Calculated properties

## Pb4O2SBr2 (C2/m, no. 12)
r2SCAN+rVV10 results
oxygen electric field gradient (V_zz): 1.66 ×10²¹ V/m²
asymmetry parameter of the electric field gradient at O: 0.69
O quadrupolar coupling constant C_Q (absolute value): 1.03 MHz
maximum oxygen nuclear quadrupole resonance (NQR) frequency: 0.286 MHz
sulfur electric field gradient (V_zz): -6.15 ×10²¹ V/m²
asymmetry parameter of the electric field gradient at S: 0.14

## double perovskite Ca2NiWO6
r2SCAN+U results
calcium electric field gradient (V_zz): -2.11 ×10²¹ V/m²
asymmetry parameter of the electric field gradient at Ca: 0.23
Ca quadrupolar coupling constant C_Q (absolute value): 2.09 MHz
maximum calcium nuclear quadrupole resonance (NQR) frequency: 0.444 MHz
nickel electric field gradient (V_zz): -0.85 ×10²¹ V/m²
asymmetry parameter of the electric field gradient at Ni: 0.62

## CuAuTe (C2/m, no. 12)
r2SCAN+rVV10 results
copper electric field gradient (V_zz): -1.37 ×10²¹ V/m²
asymmetry parameter of the electric field gradient at Cu: 0.34
Cu quadrupolar coupling constant C_Q (absolute value): 7.30 MHz
maximum copper nuclear quadrupole resonance (NQR) frequency: 3.72 MHz
tellurium electric field gradient (V_zz): -15.2 ×10²¹ V/m²
asymmetry parameter of the electric field gradient at Te: 0.54

## AgPt(PO4)2 (P-1)
r2SCAN meta-GGA results
silver electric field gradient (V_zz): -11.6 ×10²¹ V/m²
asymmetry parameter of the electric field gradient at Ag: 0.27
phosphorus electric field gradient (V_zz): -2.41 ×10²¹ V/m²
asymmetry parameter of the electric field gradient at P: 0.32

## TaMoMn4 (F-43m)
r2SCAN meta-GGA results
tantalum electric field gradient (V_zz): 2.27 ×10²¹ V/m²
asymmetry parameter of the electric field gradient at Ta: 0.31
Ta quadrupolar coupling constant C_Q (absolute value): 174 MHz
maximum tantalum nuclear quadrupole resonance (NQR) frequency: 36.9 MHz
molybdenum electric field gradient (V_zz): 3.37 ×10²¹ V/m²
asymmetry parameter of the electric field gradient at Mo: 0.05

## FeAl2I8 (C2/m)
r2SCAN+U+rVV10 results
iron electric field gradient (V_zz): 20.6 ×10²¹ V/m²
asymmetry parameter of the electric field gradient at Fe: 0.22
aluminum electric field gradient (V_zz): -1.05 ×10²¹ V/m²
asymmetry parameter of the electric field gradient at Al: 0.49
Al quadrupolar coupling constant C_Q (absolute value): 3.72 MHz
maximum aluminum nuclear quadrupole resonance (NQR) frequency: 1.07 MHz

## layered antiperovskite Li7O2Br3 (I4/mmm, no. 139)
r2SCAN meta-GGA results
oxygen electric field gradient (V_zz): -0.30 ×10²¹ V/m²
asymmetry parameter of the electric field gradient at O: 0.00
O quadrupolar coupling constant C_Q (absolute value): 0.187 MHz
maximum oxygen nuclear quadrupole resonance (NQR) frequency: 0.056 MHz

## Mg2ZrIn3 (Cmmm)
r2SCAN meta-GGA results
magnesium electric field gradient (V_zz): -0.59 ×10²¹ V/m²
asymmetry parameter of the electric field gradient at Mg: 0.79
Mg quadrupolar coupling constant C_Q (absolute value): 2.85 MHz
maximum magnesium nuclear quadrupole resonance (NQR) frequency: 0.780 MHz
zirconium electric field gradient (V_zz): -2.27 ×10²¹ V/m²
asymmetry parameter of the electric field gradient at Zr: 0.62

## GaAsO3 (Cm, no. 8)
r2SCAN meta-GGA results
gallium electric field gradient (V_zz): 6.65 ×10²¹ V/m²
asymmetry parameter of the electric field gradient at Ga: 0.07
Ga quadrupolar coupling constant C_Q (absolute value): 27.5 MHz
maximum gallium nuclear quadrupole resonance (NQR) frequency: 13.8 MHz
arsenic electric field gradient (V_zz): -28.6 ×10²¹ V/m²
asymmetry parameter of the electric field gradient at As: 0.07

## TlUV2O8 (P-3m1)
r2SCAN+U results
thallium electric field gradient (V_zz): -8.06 ×10²¹ V/m²
asymmetry parameter of the electric field gradient at Tl: 0.00
vanadium electric field gradient (V_zz): -2.93 ×10²¹ V/m²
asymmetry parameter of the electric field gradient at V: 0.00
V quadrupolar coupling constant C_Q (absolute value): 3.68 MHz
maximum vanadium nuclear quadrupole resonance (NQR) frequency: 0.789 MHz

## Fe2NiPd9 (P4/mmm, no. 123)
r2SCAN meta-GGA results
iron electric field gradient (V_zz): -0.69 ×10²¹ V/m²
asymmetry parameter of the electric field gradient at Fe: 0.00
nickel electric field gradient (V_zz): 5.35 ×10²¹ V/m²
asymmetry parameter of the electric field gradient at Ni: 0.00
Ni quadrupolar coupling constant C_Q (absolute value): 21.0 MHz
maximum nickel nuclear quadrupole resonance (NQR) frequency: 10.5 MHz

## Ca3BCNCl2 (Pnma)
r2SCAN meta-GGA results
nitrogen electric field gradient (V_zz): -1.25 ×10²¹ V/m²
asymmetry parameter of the electric field gradient at N: 0.19
N quadrupolar coupling constant C_Q (absolute value): 0.616 MHz
maximum nitrogen nuclear quadrupole resonance (NQR) frequency: 0.491 MHz